Calculated properties

formula  case  method  remark  result
monoclinic ZrO2(001)/amorphous SiO2 stack  model's 4 Zr atoms bonded to six O in the monoclinic ZrO2 in a stack  PBEsol on HSE06 geometries  atoms' shifts narrowly missed their lab check; one small model of the interface  mean initial-state Zr 3d binding-energy shift (relative to the mean line inside the monoclinic ZrO2) -0.25 eV; lowest initial-state Zr 3d binding-energy shift (relative to the mean line inside the monoclinic ZrO2) -0.46 eV; highest initial-state Zr 3d binding-energy shift (relative to the mean line inside the monoclinic ZrO2) 0.17 eV
ZrO2/SiO2 gate stack on Si(001)  model's 14 Zr atoms bonded to seven O in the amorphous ZrO2 in a stack  PBEsol on HSE06 geometries  atoms' shifts narrowly missed their lab check; one small model of the interface  average initial-state Zr 3d core-level shift relative to the mean binding energy inside the amorphous ZrO2 -0.01 eV; lowest initial-state contribution to the zirconium 3d chemical shift from the mean peak position inside the amorphous ZrO2 -0.30 eV; highest initial-state Zr 3d CLS from the average line in the interior of the amorphous ZrO2 0.34 eV
TiN(001)/monoclinic ZrO2(010)/TiN(001) capacitor  model's 2 Zr atoms bonded to seven O and one N in the monoclinic ZrO2(010) in a stack  PBEsol on r2SCAN geometries  atoms' shifts narrowly missed their lab check; one small model of the interface; the stack has a lower, rebuilt form; the stack's own moments are left out; the shift's zero is unsure by a few tenths of an eV  mean initial-state Zr 3d chemical shift referenced to the average binding energy in monoclinic ZrO2(010) between 3 and 5.5 Å from the metal 0.01 eV; min. initial-state Zr 3d BE shift vs. the mean line in m-ZrO2(010) at 3–5.5 Å from the metal -0.05 eV; upper end of the range of initial-state zirconium 3d XPS shifts from the mean peak position in monoclinic ZrO2(010) at a distance of 3 to 5.5 Å from the metal 0.07 eV